Computed values

At the r2SCAN+rVV10 level, the (0001) facet of ordered Cs₀.₇₅K₀.₂₅ (space group P6₃/mmc, No. 194) shows an E_vac − EF of 2.15 eV.
At the r2SCAN level, the (221) facet of ZrRh₃B (space group Pm-3m, No. 221) shows an E_vac − EF of 4.42 eV.
At the r2SCAN+rVV10 level, the (310) facet of thorium dicarbide (space group I4/mmm, No. 139) shows an E_vac − EF of 2.36 eV. Experimentally, ThC2 (C2/c) has a work function of 3.5 eV (thermionic emission).
According to PBEsol, the (111) facet of Ti₂CuSb₃ (space group P-4m2, No. 115) has an E_vac − EF of 4.43 eV.
At the r2SCAN level, the (112) facet of HfTiAs (space group I4/mmm, No. 139) shows an E_vac − EF of 3.84 eV.
At the r2SCAN level, the (10-12) facet of GdFe₄B (space group P6/mmm, No. 191) shows an E_vac − EF of 4.04 eV.
According to r2SCAN+rVV10, the (211) facet of iridium has an E_vac − EF of 5.37 eV. In the lab, Ir (fcc (A1), Fm-3m) shows a work function of 5.4 eV.
According to r2SCAN, the (20-21) surface of ThFe5 (space group P6/mmm) has an E_vac − EF of 3.65 eV.
At the r2SCAN level, the (105) facet of ThCr2Si2-type SrPd₂Sb₂ shows an E_vac − EF of 3.49 eV.
At the r2SCAN level, the (10-2) surface of FeCo6In3 (space group P21/m) shows an E_vac − EF of 4.57 eV.
At the r2SCAN level, the (021) facet of Mg₂RhIn₅ (space group Cmcm, No. 63) shows an E_vac − EF of 3.88 eV.
At the r2SCAN level, the (221) surface of CaPt3 (space group Pm-3m) shows an E_vac − EF of 3.78 eV.
At the r2SCAN level, the (110) surface of Mg2Au3 (space group I4/mmm) shows an E_vac − EF of 4.34 eV.
At the r2SCAN level, the (101) surface of HfNb2Re (space group Immm) shows an E_vac − EF of 3.69 eV.
According to r2SCAN, the (013) facet of Tb₂Ni₂Al (space group Immm, No. 71) (NM calculation) has an E_vac − EF of 3.39 eV.
At the r2SCAN level, the (01-2) facet of Fe₇Al₁₂ (space group P-1, No. 2) shows an E_vac − EF of 4.30 eV.